{"compound": "tetragonal InCuPdZr", "space_group": "No. 131", "method": "DFT (r2SCAN)", "mean density of states in a window of roughly ±0.4 eV centred on EF [states/eV per atom]": 0.413}
{"compound": "rhombohedral CdAg₂AuSc₄", "space_group": "No. 166", "method": "WC", "mean density of states in a window of roughly ±0.4 eV centred on EF [states/eV per atom]": 0.979}
{"compound": "monoclinic MoSnTa₂S₆Se₂", "space_group": "No. 6", "system": "1 + 1 superlattice", "method": "TM", "mean density of states in a window of roughly ±0.4 eV centred on EF [states/eV per atom]": 0.408}
{"compound": "monoclinic Al₃CuAg₂WMo", "space_group": "No. 6", "system": "2 + 2 superlattice", "method": "DFT-PBEsol", "remark": "doubtful: the average over energy may be far from the value at the Fermi level itself, and can even change the other way", "mean density of states in a window of roughly ±0.4 eV centred on EF [states/eV per atom]": 0.603}